crystal; symmetry; system; method; remark; result
4H-CSi; P6_3mc, No. 186; Nb_Si, energetically preferred configuration in each charge state; DFT-HSE06; not checked against measurements; "defect relaxation volume for q = 0 8.4 Å³; slope of the defect formation energy versus biaxial strain in the (001) plane (tensile positive) for charge state 0 -282 meV/%; minimum ∂E_form/∂ε over orientations, uniaxial tension along [100] with lateral relaxation, charge state 0 -122 meV/%; strain derivative of the defect formation energy for uniaxial stress along [100] (tensile strain positive), charge state 0, maximum over defect orientations -90 meV/%"
alpha-Al2O3; R-3c, No. 167; C_O-C_O associate, energetically preferred configuration in each charge state; DD-r²SCAN; not checked against measurements; "relaxation volume in charge state +2 with the Fermi level at the valence band maximum 11.2 Å³; defect relaxation volume in charge state +2 at E_F = E_CBM 27.3 Å³; slope of defect formation energy vs. (001) biaxial tensile strain, charge state +2, Fermi level at VBM -182 meV/%; rate of change of the formation energy with uniaxial-stress tensile strain along [100], q = +2, Fermi energy at the valence band edge, lowest value over orientations -95 meV/%; max ∂E_form/∂ε for [100] uniaxial stress, tension positive, maximum taken over orientations, charge state q = +2, ε_F = VBM -46 meV/%"
m-HfO2; -; V_O-Nb_Hf associate, energetically preferred configuration in each charge state; DFT-HSE06; not checked against measurements; "relaxation volume in charge state +1 with the Fermi level at the valence band maximum -3.9 Å³; defect relaxation volume in charge state +1 at E_F = E_CBM -3.9 Å³; slope of defect formation energy vs. (001) biaxial tensile strain, charge state +1, Fermi level at VBM 108 meV/%; formation energy change per unit tensile strain under [100] uniaxial stress, q = +1, E_F at the valence band maximum 56 meV/%"
monoclinic O2Zr; -; Y_Zr-Ge_Zr associate, energetically preferred configuration in each charge state; DD-r²SCAN; "the pair may not be bound; not checked against measurements"; "relaxation volume in charge state -3 with the Fermi level at the valence band maximum 19.7 Å³; defect relaxation volume in charge state -3 at E_F = E_CBM 18.8 Å³; slope of defect formation energy vs. (001) biaxial tensile strain, charge state -3, Fermi level at VBM -337 meV/%; formation energy change per unit tensile strain under [100] uniaxial stress, q = -3, E_F at the valence band maximum -226 meV/%"